First-principles data

RPBE on rescaled r²SCAN geometries predicts that decohesion at a (001) layer of interstitial boron atoms in moly disilicide (MoSi₂) (space group #139) (C11b-type structure, B coverage 2.44 nm⁻² (1 per 4 in-plane primitive cells), neutral supercell, cut across a 1.33 Å interplanar gap, both faces Si-terminated) (remark: not checked against measurements) has a change in unrelaxed cleavage energy per B atom with respect to the pristine crystal of -1.68 eV, a σ_max of the rigid traction–separation curve (estimated at the r²SCAN peak position) of 29.3 GPa and a relative change in maximum cleavage stress with respect to the pristine crystal, estimated at the separation where the r²SCAN traction peaks of -8.9 %.